Simulation summary

Task: estimate the MACE-MPA-0 (machine-learned potential) result for intermetallic LiCa2Tl in Fm-3m.
Answer: G_Hill 17.71 GPa, aggregate Young's modulus Y (VRH) 42.45 GPa, C11 37.81 GPa, C12 16.31 GPa, C44 24.73 GPa and Poisson's ratio (Hill) 0.199

Task: estimate the MACE-MPA-0 (machine-learned potential) result for wurtzite ZnTe in P6_3mc.
Answer: G_Hill 20.79 GPa, aggregate Young's modulus Y (VRH) 54.32 GPa, C11 76.65 GPa, C12 36.85 GPa, C13 26.38 GPa and C33 88.07 GPa
As measured, ZnTe (F-43m) has a shear modulus of 23 GPa (polycrystal, 298 K) and a Young's modulus of 61.1 GPa.

Task: estimate the PET-OMat-S+D3(BJ) (machine-learned potential) result for BiSbSeTe2 in R3m.
Answer: G_Hill 22.18 GPa, aggregate Young's modulus Y (VRH) 57.01 GPa, C11 82.59 GPa, C12 26.34 GPa, C13 33.38 GPa and C33 53.17 GPa

Task: estimate the MACE-MPA-0 (machine-learned potential) result for Sr2TiReO6 in Fm-3m.
Answer: G_Hill 76.05 GPa, aggregate Young's modulus Y (VRH) 198.6 GPa, C11 295.3 GPa, C12 108.1 GPa, C44 66.17 GPa and Poisson's ratio (Hill) 0.306